Calculated properties

According to DFT-PBEsol, K2NiF4 (I4/mmm) (+2.25% shear strain between [100] and [001]) has a mean nearest-neighbor separation of 2.169 angstrom, a shortest Ni–neighbor distance in the first coordination shell of 1.988 angstrom and a longest Ni–neighbour distance in the first coordination sphere of 1.992 angstrom. At the DFT-PBEsol level, Fe₄C (Pm3̄m) (in the Fe₄N lattice) shows a mean nearest-neighbor separation of 2.003 angstrom and an average of the 6 shortest interatomic distances from the C site of 1.850 angstrom. At the DFT-PBE level, Ru2GeSi (P21) (-2.25% uniaxial strain along [010], other dimensions held) shows a mean nearest-neighbor separation of 2.416 angstrom, a shortest Ge–neighbor distance in the first coordination shell of 2.444 angstrom and a longest Ge–neighbour distance in the first coordination sphere of 3.034 angstrom. According to DFT-PBEsol, a sheet of CoCrS2I2 has a mean nearest-neighbor separation of 2.397 angstrom, a thickness t measured between outermost atomic centres of 5.817 angstrom, an a-axis lattice constant of 3.568 angstrom, a unit-cell edge length b of 4.497 angstrom and an average of the 2 shortest interatomic distances from the I site of 2.616 angstrom. At the DFT-r2SCAN level, Cd₄CBr₄ (I4/mmm) (in the Cd₄CCl₄ lattice) shows a mean nearest-neighbor separation of 2.572 angstrom and an average of the 4 shortest interatomic distances from the Br site of 2.879 angstrom. At the DFT-PBEsol level, a 2D sheet of HfSeTe (+1.5% in-plane biaxial strain) shows a mean nearest-neighbor separation of 2.731 angstrom, a thickness t measured between outermost atomic centres of 3.284 angstrom, a shortest Te–neighbor distance in the first coordination shell of 2.884 angstrom and a longest Te–neighbour distance in the first coordination sphere of 2.884 angstrom. At the DFT-PBEsol level, ordered Sn₀.₂₅Ge₀.₇₅Se (Cm) (under +4.5% shear between [001] and [010]) shows a mean nearest-neighbor separation of 2.675 angstrom, a shortest Se–neighbor distance in the first coordination shell of 2.627 angstrom and a longest Se–neighbour distance in the first coordination sphere of 3.201 angstrom. At the DFT-PBE level, ordered Sn₀.₄Ge₀.₃Si₀.₃ (Imm2) (+1.5% [001] uniaxial strain, lateral dimensions fixed) shows a mean nearest-neighbor separation of 2.579 angstrom, a shortest Si–neighbor distance in the first coordination shell of 2.508 angstrom and a longest Si–neighbour distance in the first coordination sphere of 2.637 angstrom. At the DFT-PBEsol level, GaSc₂Y₃N₆ (P3m1) ((112̄0) plane strained biaxially by +1.6%, remaining dimensions unchanged) shows a mean nearest-neighbor separation of 2.310 angstrom, a shortest N–neighbor distance in the first coordination shell of 2.207 angstrom and a longest N–neighbour distance in the first coordination sphere of 2.422 angstrom. At the DFT-PBE level, a 2D sheet of ordered PbTe₀.₇₅Se₀.₂₅ shows a mean nearest-neighbor separation of 2.962 angstrom, a thickness t measured between outermost atomic centres of 3.372 angstrom, an a-axis lattice constant of 9.190 angstrom, a unit-cell edge length b of 9.256 angstrom and an average distance from the Pb site to its first coordination shell of 3.204 angstrom. According to rVV10, ordered W₀.₂₅Mo₀.₇₅Te₂ (Imm2) ((010) plane strained biaxially by -2.4%, remaining dimensions unchanged) has a mean nearest-neighbor separation of 2.748 angstrom, a shortest W–neighbor distance in the first coordination shell of 2.750 angstrom and a longest W–neighbour distance in the first coordination sphere of 2.752 angstrom. According to DFT-PBEsol, ordered Si₀.₅Ge₀.₅ (Pmma) ((010) plane strained biaxially by +3%, remaining dimensions unchanged) has a mean nearest-neighbor separation of 2.437 angstrom, a shortest Si–neighbor distance in the first coordination shell of 2.430 angstrom and a longest Si–neighbour distance in the first coordination sphere of 2.444 angstrom. According to DFT-PBEsol, ordered Mg₀.₅Zn₀.₅O (R3̄m) (+2% [0001] uniaxial strain, lateral dimensions fixed) has a mean nearest-neighbor separation of 2.127 angstrom, a shortest Mg–neighbor distance in the first coordination shell of 2.112 angstrom and a longest Mg–neighbour distance in the first coordination sphere of 2.129 angstrom. At the DFT-PBE level, ordered Sc₀.₅Ga₀.₅N (Pmmn) (in the ScInN₂ lattice) shows a mean nearest-neighbor separation of 2.215 angstrom and an average of the 6 shortest interatomic distances from the Ga site of 2.294 angstrom. According to DFT-PBE, NaAu2 (Fd-3m) (remark: doubtful) has a mean nearest-neighbor separation of 2.967 angstrom, an a-axis lattice constant of 7.936 angstrom and an average of the 6 shortest interatomic distances from the Au site of 2.806 angstrom. Experimentally, it has a = 7.79 Å (C15 (Cu2Mg type)). At the DFT-PBE level, LaGaO3 (Pnma) (on the lattice of LaInO3) shows a mean nearest-neighbor separation of 2.098 angstrom and an average of the 6 shortest interatomic distances from the Ga site of 2.166 angstrom. At the DFT-PBEsol level, IrMo₂ (Fm3̄m) (in the Mo₂Co lattice) shows a mean nearest-neighbor separation of 2.454 angstrom and an average of the 8 shortest interatomic distances from the Ir site of 2.454 angstrom. According to PBE+D3(BJ), VCrS₄ (P6̄m2) (under +4.5% shear between [112̄0] and [0001]) has a mean nearest-neighbor separation of 2.307 angstrom, a shortest Cr–neighbor distance in the first coordination shell of 2.291 angstrom and a longest Cr–neighbour distance in the first coordination sphere of 2.295 angstrom. At the DFT-r2SCAN level, body-centered tetragonal Sn (I4/mmm) ((110) plane strained biaxially by +2.4%, remaining dimensions unchanged) shows a mean nearest-neighbor separation of 3.354 angstrom, a shortest Sn–neighbor distance in the first coordination shell of 3.354 angstrom and a longest Sn–neighbour distance in the first coordination sphere of 3.572 angstrom. According to DFT-r2SCAN, Mo₂W (C2/m) (under +5.4% shear between [010] and [001]) has a mean nearest-neighbor separation of 2.691 angstrom, a shortest W–neighbor distance in the first coordination shell of 2.691 angstrom and a longest W–neighbour distance in the first coordination sphere of 2.777 angstrom. At the DFT-PBEsol level, LaSc2N3 (P-3m1) (on the lattice of YSc2N3) shows a mean nearest-neighbor separation of 2.265 angstrom and an average of the 6 shortest interatomic distances from the La site of 2.465 angstrom. According to DFT-PBEsol, ordered In₀.₅Al₀.₅SnO₃ (R3) ((0001) plane strained biaxially by +1%, remaining dimensions unchanged) has a mean nearest-neighbor separation of 2.022 angstrom, a shortest Sn–neighbor distance in the first coordination shell of 2.077 angstrom and a longest Sn–neighbour distance in the first coordination sphere of 2.267 angstrom. At the DFT-PBEsol level, CoMn (R-3m) (+2.4% shear strain between [11-20] and [0001]) shows a mean nearest-neighbor separation of 2.408 angstrom, a shortest Co–neighbor distance in the first coordination shell of 2.408 angstrom and a longest Co–neighbour distance in the first coordination sphere of 2.456 angstrom. According to DFT-PBEsol, Ag₂BaGeS₄ (I4̄2m) ((001) plane strained biaxially by +3%, remaining dimensions unchanged) has a mean nearest-neighbor separation of 2.479 angstrom, a shortest Ag–neighbor distance in the first coordination shell of 2.629 angstrom and a longest Ag–neighbour distance in the first coordination sphere of 2.629 angstrom. At the PBE+D3(BJ) level, TiMo2NbS8 (P3m1) (-3% uniaxial strain along [1-100], other dimensions held) shows a mean nearest-neighbor separation of 2.397 angstrom, a shortest Ti–neighbor distance in the first coordination shell of 2.382 angstrom and a longest Ti–neighbour distance in the first coordination sphere of 2.396 angstrom. According to PBE+D3(BJ), ordered InSe₀.₇₅S₀.₂₅ (P3m1) has a mean nearest-neighbor separation of 2.623 angstrom, an a-axis lattice constant of 3.983 angstrom and an average of the 4 shortest interatomic distances from the In site of 2.663 angstrom. According to DFT-PBEsol, Li4GeO4 (P-1) (+2% biaxial strain in the (001) plane, other dimensions held) has a mean nearest-neighbor separation of 1.861 angstrom, a shortest Ge–neighbor distance in the first coordination shell of 1.754 angstrom and a longest Ge–neighbour distance in the first coordination sphere of 1.797 angstrom. At the DFT-PBEsol level, Sr2TiSnO6 (P4/mmm) (on the lattice of Ba2TiSnO6) shows a mean nearest-neighbor separation of 2.160 angstrom and an average of the 12 shortest interatomic distances from the Sr site of 2.867 angstrom. At the rev-vdW-DF2 level, ordered W₀.₅Mo₀.₅O₃ (P2₁/m) ((001) plane strained biaxially by +2.25%, remaining dimensions unchanged) shows a mean nearest-neighbor separation of 1.793 angstrom, a shortest W–neighbor distance in the first coordination shell of 1.709 angstrom and a longest W–neighbour distance in the first coordination sphere of 2.130 angstrom. At the DFT-PBEsol level, AgCsO (Cmcm) (in the CsAuO lattice) shows a mean nearest-neighbor separation of 2.340 angstrom and an average of the 2 shortest interatomic distances from the Ag site of 2.027 angstrom. At the DFT (LDA) level, La2ScFeO6 (P4/mmm) (on the lattice of La2ScAlO6) shows a mean nearest-neighbor separation of 2.058 angstrom and an average of the 6 shortest interatomic distances from the Fe site of 1.906 angstrom. According to DFT-PBE, Ta₂NbHf₂C₅ (Imm2) (under +2.25% shear between [100] and [001]) has a mean nearest-neighbor separation of 2.231 angstrom, a shortest C–neighbor distance in the first coordination shell of 2.210 angstrom and a longest C–neighbour distance in the first coordination sphere of 2.357 angstrom.